Pt5Si [C2/m] | r2SCAN | elastic modulus c$_{46}$: -9.9 GPa